Computed values

formula; symmetry; method; result
Mg4Ni5Bi4; R3m; r²SCAN; "number of 3d electrons per nickel atom in filled states 9.1; mean energy of the filled nickel 3d states measured from the Fermi level -1.64 eV; number of 6s electrons per bismuth atom in filled states 1.8; mean energy of the filled bismuth 6s states measured from the Fermi level -11.59 eV; number of 6p electrons per bismuth atom in filled states 4.1; mean energy of the filled bismuth 6p states measured from the Fermi level -3.61 eV"
Rb3La2BiTe6; C2/m; r2SCAN+rVV10; "number of 4p electrons per rubidium atom in filled states 6.0; DOS-weighted average of E − E_VBM over occupied Rb 4p states -10.66 eV; number of 5d electrons per lanthanum atom in filled states 1.8; number of 4f electrons per lanthanum atom in filled states 0.2; DOS-weighted average of E − E_VBM over occupied La 4f states -0.50 eV; number of 6s electrons per bismuth atom in filled states 2.0"
Sr3LuRhO6; R-3c; r²SCAN; "number of 2p electrons per oxygen atom in filled states 5.1; DOS-weighted average of E − E_VBM over occupied O 2p states -3.08 eV"
BaLa2Co3O9; P-1; r2SCAN+U; "number of 3d electrons per cobalt atom in filled states 6.8; DOS-weighted average of E − E_VBM over occupied Co 3d states -4.50 eV; number of 2p electrons per oxygen atom in filled states 5.0; DOS-weighted average of E − E_VBM over occupied O 2p states -2.48 eV"
La2MnAl3; P63/mmc; r²SCAN; "number of 5d electrons per lanthanum atom in filled states 2.4; mean energy of the filled lanthanum 5d states measured from the Fermi level -2.05 eV; number of 4f electrons per lanthanum atom in filled states 0.2; mean energy of the filled lanthanum 4f states measured from the Fermi level -1.40 eV; number of 3d electrons per manganese atom in filled states 5.4; mean energy of the filled manganese 3d states measured from the Fermi level -3.31 eV"
TaVCoPt; Pmmm; r²SCAN; "number of 5d electrons per platinum atom in filled states 8.8; mean energy of the filled platinum 5d states measured from the Fermi level -4.60 eV"
KTiI3; P1; r2SCAN+U+rVV10; "number of 3p electrons per potassium atom in filled states 6.0; DOS-weighted average of E − E_VBM over occupied K 3p states -14.34 eV; number of 3d electrons per titanium atom in filled states 2.7; DOS-weighted average of E − E_VBM over occupied Ti 3d states -1.20 eV; number of 5p electrons per iodine atom in filled states 5.5; DOS-weighted average of E − E_VBM over occupied I 5p states -2.80 eV"
Sc6BSe5; C2/m; r²SCAN; "number of 3d electrons per scandium atom in filled states 1.8; mean energy of the filled scandium 3d states measured from the Fermi level -3.10 eV; number of 2p electrons per boron atom in filled states 2.8; mean energy of the filled boron 2p states measured from the Fermi level -1.86 eV; number of 4p electrons per selenium atom in filled states 4.8; mean energy of the filled selenium 4p states measured from the Fermi level -4.80 eV"
AlB2-type TiB2; P6/mmm; r²SCAN; "number of 3d electrons per titanium atom in filled states 2.9; mean energy of the filled titanium 3d states measured from the Fermi level -3.29 eV; number of 2p electrons per boron atom in filled states 2.6; mean energy of the filled boron 2p states measured from the Fermi level -5.29 eV"
Rb2TcCl4F2; C2/m; r2SCAN+rVV10; "number of 2p electrons per fluorine atom in filled states 5.6; DOS-weighted average of E − E_VBM over occupied F 2p states -3.77 eV"
SrPt2GaSi; P4/nmm; r²SCAN; "number of 5d electrons per platinum atom in filled states 9.1; mean energy of the filled platinum 5d states measured from the Fermi level -3.88 eV; number of 4s electrons per gallium atom in filled states 1.3; mean energy of the filled gallium 4s states measured from the Fermi level -6.52 eV; number of 4p electrons per gallium atom in filled states 2.2; mean energy of the filled gallium 4p states measured from the Fermi level -3.36 eV"
RbHgCdBr5; C2/c; r2SCAN+rVV10; "number of 4p electrons per bromine atom in filled states 5.6; DOS-weighted average of E − E_VBM over occupied Br 4p states -1.24 eV"